Computed values

monoclinic sulphur hexafluoride / r²SCAN+rVV10 / calculated band gap: 7.34 eV
CoNiS4 (P2_1/c) / PBEsol+DMFT at 600 K with a fixed double counting, paramagnetic / band gap of the paramagnetic state from DMFT: 0.0 eV / DFT+DMFT mass enhancement factor: 2.17 / Sommerfeld coefficient γ per formula unit from DMFT: 25.9 mJ/(mol K²) / largest single-axis instantaneous local moment from dynamical mean-field theory: 1.49 μ_B / max. long-lived local moment m_z (DMFT, PM phase): 0.65 μ_B
BaCaFe4O7 (Pna21) / r²SCAN+U / mean atomic volume: 14.0 Å³ per atom
alpha-cristobalite silicon dioxide (P4_12_12) / diffusion Monte Carlo on cohesion (with LDA's fixed nodes, against r²SCAN) / cohesive energy correction ΔE_coh from diffusion quantum Monte Carlo: 0.04 eV/atom
V3Si2O8 (P2_1/c) / r2SCAN (remark: the magnetic order is undecided) / site magnetic moment (max.): 1.89 μ_B / magnetic polarization J: 0.58 T / min(E_non-FM) − E_FM: 2 meV per magnetic atom
scheelite-type AgTcO4 (I41/a) / HSE06 / calculated minimum direct band gap: 2.93 eV
Ru3CaO12 (Cc) / r2SCAN / E_f: -1.03 eV/atom
K2Pb2O3 (I213), (100) surface / r²SCAN+rVV10 / surface energy γ: 0.60 J/m²
AuSrO2 (C2/m) / HSE06 / calculated minimum direct band gap: 2.94 eV
Mn3Co2O8 (Pmn2_1) / r²SCAN+U / bulk elastic modulus: 165 GPa
Ca2PbSnTe4 (R-3m), light: sun, lifetime: 1, gap: HSE06, bands: semilocal / HSE06, with r²SCAN's spin-orbit correction / calculated band-gap energy (E_g) in the PV cell: 1.11 eV
alpha-lithium metaaluminate (R-3m), gap: G0W0, wavelength: 150, thickness: 500 / r²SCAN with independent particles and G0W0's gap, at 150 nm / index of refraction at λ = 150 nm (if hν is below the direct bandgap): 1.80 / double refraction at 150 nm (if that is longer than the direct-gap wavelength): 0.026
ordered Ba0.2Sr0.8O (C2/m) / r²SCAN+rVV10 / net magnetization: 0.00 Bohr magnetons per atom
Sn2Na2S3 (C2/m) / HSE06 / calculated band gap: 1.69 eV
Mn3OF5 (C2/m) / r²SCAN+U / E_f: -2.75 eV/atom
Mn2Fe3CrP6O24 (P1), (-111) surface / r2SCAN / surface energy γ: 0.39 J/m²